DFT results

r²SCAN run on LaYMn2Si4 (space group Pm) finished: V_zz at the La nucleus = 4.37 ×10²¹ V/m², asymmetry parameter of the electric field gradient at La = 0.97, La NQCC (absolute value) = 21.8 MHz, position of the highest-frequency peak in the lanthanum NQR spectrum = 4.19 MHz, V_zz at the Y nucleus = 2.44 ×10²¹ V/m², asymmetry parameter of the electric field gradient at Y = 0.28
r²SCAN+rVV10 run on La6AlSb2 (space group P-62m) finished: V_zz at the Al nucleus = -1.82 ×10²¹ V/m², asymmetry parameter of the electric field gradient at Al = 0.00, Al NQCC (absolute value) = 6.45 MHz, position of the highest-frequency peak in the aluminum NQR spectrum = 1.94 MHz, V_zz at the Sb nucleus = 2.66 ×10²¹ V/m², asymmetry parameter of the electric field gradient at Sb = 0.00
r²SCAN run on BaCrS3 (space group Pnma) finished: V_zz at the Ba nucleus = 6.64 ×10²¹ V/m², asymmetry parameter of the electric field gradient at Ba = 0.64, Ba NQCC (absolute value) = 37.9 MHz, position of the highest-frequency peak in the barium NQR spectrum = 20.2 MHz, V_zz at the Cr nucleus = 2.54 ×10²¹ V/m², asymmetry parameter of the electric field gradient at Cr = 0.04
r²SCAN run on Rb2ZnPd3F12 (space group C2/m) finished: V_zz at the Rb nucleus = 1.07 ×10²¹ V/m², asymmetry parameter of the electric field gradient at Rb = 0.54, Rb NQCC (absolute value) = 3.44 MHz, position of the highest-frequency peak in the rubidium NQR spectrum = 1.80 MHz, V_zz at the Zn nucleus = 3.36 ×10²¹ V/m², asymmetry parameter of the electric field gradient at Zn = 0.20